At the DFT (r2SCAN) level, substitutional Cu on the Ga site at the As-core 30° Shockley partial in cubic GaAs [F-43m] (Burgers vector 1/6⟨112⟩, line along ⟨110⟩, glide plane (111), core structure: glide set, with its core atoms paired along the line, one defect per 16.0 Å of line) (remark: this method missed its lab check in Si; includes the potential of a charged line, which depends on the cell) shows a defect–dislocation binding energy for q = -2, positive for attraction of 0.63 eV and a defect–dislocation binding energy for q = -1, positive for attraction of 0.78 eV.
According to DFT (r2SCAN), Al on Ga's site at the threading edge (a-type) dislocation in GaN [P63mc] (Burgers vector 1/3⟨11-20⟩, line along [0001], glide plane (1-100), core structure: 8 ring, one defect per 10.4 Å of line) (remark: this method missed its lab check in Si; the clean core has a lower form, which was corrected for; the core shifts or is rebuilt, so it depends on the defects' spacing) has an Eb to the dislocation (Eb > 0 attractive), EF − E_VBM = 0.5 eV of 0.21 eV and an Eb to the dislocation (Eb > 0 attractive), EF − E_VBM = 2.03 eV of 0.21 eV.